GaB3N3P (P3m1), (11-20) surface, film thickness 5.8 Å by HSE12s -> ionization potential 5.3 eV
Ga4AlN2As3 (R3m), (11-20) surface, film thickness 7.3 Å by BEEF-vdW -> ionization potential 5.3 eV
CsVMo2O8, (10-10) film, about 15 Å thick by r²SCAN -> ionization potential 4.5 eV
Sr2AsI, (11-20) surface slab, with a thickness of about 9 Å, orientation given in the ordered crystal's own axes by LDA -> ionization potential 3.7 eV